Computed values

- amorphous Si4O5N2, reaction Si-N + H2O → Si-OH + H-N of one molecule with one Si-N bond, at one 1.76 Å bond picked as typical, with the attacked Si bonded to 3 O and 1 N, and the leaving N to 3 Si at angles of 111° and 119° to the bond: PBE0-D3(BJ) on r2SCAN+rVV10 geometries (remark: barely checked against measurements; a learned potential made the glass; probably about 0.2 eV too low, to judge by coupled cluster on molecules; the highest of 2 saddles) saddle-point energy (isolated molecule + pristine glass taken as zero) 1.55 eV, activation barrier ΔE‡ referenced to the molecule's most stable precursor state at the bond 1.82 eV
- c-Si, In–Si defect pair (In_Si–Si_i), charge 0, spin 1/2, about Cs symmetry, nucleus: Si with 4 Si at 2.36 to 2.37 Å, 4.72 Å from the atom with the most spin: PBEsol on HSE06 geometries (remark: probably depends on the cell's size; the isotropic part lacks core polarization) ²⁹Si Fermi contact term -71.7 MHz, A_dip(²⁹Si) (A∥ = A_iso + 2A_dip) -1.13 MHz
- bare amorphous Al2O3, ligand transfer O* + SiF4 → O-SiF3* + F*, which hands F to a top Al atom (originally bonded to 3 O), 1.11 nm² cell: HSE06-D3(BJ)//r2SCAN+rVV10 (remark: not checked against measurements; one patch of a glass that a learned potential made; the saddle may be that of another motion) activation barrier relative to the adsorbed state 0.00 eV, TS energy relative to separated reactants -2.08 eV, E_b,rev 0.05 eV, E_a,overall (largest rise from any state to a later one) 0.00 eV
- HfF4 on clean TiN(100), non-dissociative adsorption, θ = 0.86 nm⁻²: vdW-DF2 shortest bond from adsorbate Hf to surface N 1.99 Å
- gas-phase dissociation Ru(dmbd)(CO) → Ru(CO) + dmbd, dmbd: 2,3-dimethylbutadiene: PBE0-D3(BJ)//ωB97X-D3(BJ) (remark: not checked against measurements) D_0 2.67 eV
- an O vacancy holding two H in amorphous In-Zn oxide (In:Zn = 2:1), mean over sites: DD-PBE0 (remark: a learned potential made the glass; not checked against measurements) reaction energy per H for filling the vacancy from H2 gas (negative = favorable), charge state 0 when empty and 0 when filled, Fermi level at the CBM 0.19 eV, reaction energy per H for filling the vacancy from H2 gas (negative = favorable), charge state +2 when empty and 0 when filled, Fermi level at the CBM 0.40 eV
- gas-phase abstraction MoH2Cp2 + OH → MoHCp2 + H2O: ωB97X-D3(BJ) Mo Hirshfeld charge (first product) 0.36 e, newly formed O–H bond distance in product 2 0.96 Å, Mayer's bond order for the new oxygen-hydrogen bond in the second-listed product 1.00, Hirshfeld atomic charge of O in the second reaction product -0.33 e
- alpha-quartz O2Si, P at the Si position (P_Si), energetically preferred configuration in each charge state: DD-r2SCAN (remark: not checked against measurements) minimum principal component of the elastic dipole tensor, charge state +1, Fermi level at the valence band maximum (positive for expansion) -4.3 eV, intermediate principal component of the defect elastic dipole in charge state +1, Fermi energy at the valence-band maximum, positive for a defect that expands the host -2.1 eV, P_1 in the +1 charge state for E_F = E_v (elastic dipole principal values ordered P_1 ≥ P_2 ≥ P_3, positive for dilatation of the crystal) -1.7 eV
- a-In–Ga–Zn–O with cation ratio In:Ga:Zn = 2:1:1, O atom (bonded to 1 In and 3 Zn at 1.92 to 2.13 Å), melt-quench model no. 7, without defects: HSE06 on r2SCAN geometries (remark: such values missed their lab check; a learned potential made the glass) ¹⁷O quadrupole coupling constant (C_Q) -2.83 MHz
- splitting of surface-bound CH2C(C)CH into surface-bound CH2CC and CH on the nitrogen-terminated (10-11) face of the epsilon phase of TaN: optB88-vdW//rev-vdW-DF2 (remark: not checked against measurements) ΔE_rxn (species adsorbed separately) -1.44 eV
- gaseous HfCl4(NH3), name: amminetetrachlorohafnium: ωB97M-V//ωB97X-D3(BJ) Cl 3p character of the orbital vacated on vertical ionization 99 %, RMS radius of the vertically ionized orbital 2.2 Å
- one V atom on free-standing monolayer 1T-PtSe2 with one Se vacancy in the upper face: rev-vdW-DF2 on r2SCAN+rVV10 geometries (remark: the same calculation in r2SCAN+rVV10 missed its lab check) saddle-point energy for permeation relative to the free atom -2.71 eV, energy of the penetration transition state referenced to the adatom on the pristine sheet 0.37 eV
- free-standing Hf0.5Zr0.5O2 slab (parent phase: monoclinic P21/c, orientation: (100), cation layers: 6), ordered in alternate Hf and Zr planes, both in-plane lattice constants strained by -1.5%, zero adsorbate coverage: r2SCAN+rVV10 (remark: not checked against measurements; the k-mesh can miss a band edge) E_vac − E_CBM(bulk) averaged over both faces 3.38 eV
- cubic Mo in No. 229, hydrogen atoms inserted at random interstitial positions, concentration of 6.0 per 100 host sites: PBEsol closest H···H contact 2.71 Å, d_min(H–Mo) 1.82 Å, closest Mo···Mo contact 2.61 Å
- native oxide of molybdenum, modeled as amorphous MoO3 with 4.1 OH per nm², reaction O-H* + MoCl5 → O-MoCl4* + HCl at a full inhibitor layer of ethanol (bound by EtOH + OH* → C2H5O* + H2O; 3.4 per nm²), simulation cell cross-section 1.46 nm²: optB88-vdW//r2SCAN+rVV10 (remark: not checked against measurements; one patch of a glass that a learned potential made) reaction energy between isolated reactants and isolated products -0.23 eV
- gaseous tris(diethylamido)gallium (Ga(NEt2)3), Ga atom (bonded to 3 N), single molecule in vacuum: r2SCAN ΔSCF on r2SCAN+rVV10 geometries (remark: its lab check passed, but lacked some of these elements; its calibration, in a metal, may not carry over) Ga 2p3/2 BE (vs. E_vac, one-point calibration to experiment) 1122.41 eV